Calculated properties

formula; system; method; remark; adsorption energy (negative if bound) [eV]; adsorption energy (against half a free N2 molecule) [eV]
atomic N adsorbed on bare α-quartz SiO2(0001), closed by siloxane bridges; coverage of 0.70 nm⁻²; ωB97M-V//r²SCAN+rVV10; "not checked against measurements; at best metastable, as a reacted form is lower in r2SCAN+rVV10"; -0.06; 4.95